At the DFT (PBEsol) level, Pd1 Y3 Zn2 [P-3m1, No. 164] shows a bulk elastic modulus of 78 GPa.
At the DFT (r2SCAN) level, O3 Rb1 [P21, No. 4] shows a DOS near E_F (about ±0.2 eV) of 0.871 states/eV per atom.
According to DFT (r2SCAN), Cs1 Na2 Sb1 [R-3m, No. 166] has an electron band mass of 0.16 m0.
According to DFT (r2SCAN), Ba4 P1 Pt1 [P2/m, No. 10] has an a of 7.879 Å, a lattice parameter b of 4.626 Å, a lattice parameter c of 8.027 Å, a calculated density of 4.402 g/cm3, an avg. NN distance r_NN of 3.133 Å and a β angle of the conventional unit cell of 90.82 deg.
At the BEEF-vdW level, HgGeS [P3m1] shows an elastic stiffness constant C33 of 10.37 GPa, an elastic stiffness constant C44 of 0.50 GPa and a ν_H of 0.319.
At the OFR2 level, ordered RbCuSe0.5Te0.5 [P-6m2, No. 187] shows a mean atomic volume of 27.7 A^3/atom.
According to MACE-MPA-0 (machine-learned potential), Ni2 Rh1 Ti1 [I4/mmm, No. 139] (at 4.5 GPa) has a mean atomic volume of 12.6 A^3/atom.
At the PET-OMat-S (machine-learned potential) level, Ag1 Al4 Pd5 [P4/mmm, No. 123] shows a G_Hill of 42.77 GPa, a modulus of elasticity (Hill average) of 116.2 GPa, an elastic stiffness constant C11 of 169.4 GPa, an elastic stiffness constant C12 of 118.8 GPa, an elastic stiffness constant C13 of 123.8 GPa and an elastic stiffness constant C33 of 157.6 GPa.